Q: What does r2SCAN+rVV10 give for InCl3 on (1×1)-H/Ru(0001), H at fcc sites (coverage 0.99 per nm², intact)?
A: The shortest In(adsorbate)-Ru(surface) bond length is 2.90 Å and the largest change in In–Cl bond distance upon adsorption is 0.067 Å.

Task: estimate the r2SCAN+rVV10 result for InCl3 on an initially clean (110) surface of RuAl (coverage 1.00 per nm², reacted: split into InCl (on Ru) and 2 × Cl (on Al and Ru), 2 In-Cl bonds opened).
Answer: shortest In(adsorbate)-Ru(surface) bond length 2.59 Å, shortest Cl(adsorbate)-Ru(surface) bond length 2.45 Å and shortest Cl(adsorbate)-Al(surface) bond length 2.42 Å